First-principles data

| Compound | System | Theory | Remark | ¹⁷O quadrupolar coupling constant C_Q [MHz] | Quadrupolar asymmetry parameter η$_Q$ |
|---|---|---|---|---|---|
| amorphous InGaZnO$_4$ with a low mass density of 5.53 g cm⁻³ | O atom (bonded to 2 In and 2 Zn; 2.70 Å from the defect) at interstitial H (charge +1; as a hydroxyl; nearest metals In at 2.6 Å, In at 2.6 Å, Ga at 2.8 Å, Zn at 3.1 Å and In at 3.1 Å) | r2SCAN | such values missed their lab check; a learned potential made the glass; includes a lasting rearrangement of the glass | 2.47 | 0.79 |